DFT results

Calculations on Sn(SeO3)2 [P21/c] with r2SCAN+rVV10 yield an atomic volume of 14.6 Å^3/atom. Calculations on Co₂Si(001) on Nb₂O₅(100) with r2SCAN+rVV10 yield a minimum atom–atom distance between film and substrate of 1.88 Å and an interface dipole potential of -0.178 eV. Calculations on Fm-3m Rh(100) on Pnma CaZrO3(010), fit 2 with r2SCAN+rVV10 yield a minimum atom–atom distance between film and substrate of 2.10 Å and an interface dipole potential of 1.18 eV. With r2SCAN+rVV10, we obtain for Sr₂Si(100) on InSe(0001) [P6̄m2] a work of separation (WoS) of 0.535 J/m^2, a minimum atom–atom distance between film and substrate of 3.11 Å and an interface dipole potential of -2.00 eV.